First-principles data

Compound	System	Theory	Remark	Arrhenius Ea of the reaction from the adsorbed state at 250 °C [eV]	log10(k/s⁻¹) from the adsorbed state at 250 °C	log10 of the backward rate constant (s⁻¹) at 250 °C	log10 of the reaction probability at 250 °C
amorphous SiO2 surface with an OH density of 4.1 nm⁻²	reaction O-H* + SiMe2(tBu)(NMe2) → O-SiMe2(tBu)* + HNMe2 (SiMe2(tBu)(NMe2) = (tert-butyl)(dimethylamino)dimethylsilane), in-plane cell area 1.45 nm², pressure of the gas 10 Pa	transition-state theory on rev-vdW-DF2//r2SCAN+rVV10	this method missed its lab check on sticking probabilities; a lower path may exist; one patch of a glass that a learned potential made; the slab has a lower form	0.79	4.4	-0.6	-6.2